Computed values

With GGA-PBE, we obtain for CdMn<sub>2</sub>O<sub>4</sub> [I4<sub>1</sub>/a] a calculated E<sub>g</sub> of 1.19 eV.
With r²SCANh, we obtain for BeTiN2 [P21/c] a calculated E<sub>g</sub> of 2.65 eV.
Calculations on NaNbTe2 [P6_3/mmc] with GGA-PBEsol yield a calculated E<sub>g</sub> of 0.46 eV.
Calculations on CsInGe<sub>2</sub>Te<sub>6</sub> [P1] with HSE yield a calculated E<sub>g</sub> of 1.67 eV.